When a Si vacancy defect in SmCsSiS₄ (P2₁2₁2₁) is calculated with r²SCAN+rVV10 with HSE06 band edges, the 0–0 transition energy for hole capture starting from charge state -2 is 2.01 eV, the lattice reorganization energy λ (h⁺ capture, initial q = -2) is 0.57 eV, the mean phonon energy ħω for hole capture at q = -2 is 23 meV, the lower bound on the HR factor for hole capture at charge -2 is 24.5, the classical barrier for nonradiative hole capture in charge state -2 is 0.92 eV and the vertical emission energy for radiative hole capture by the -2 state is 1.44 eV.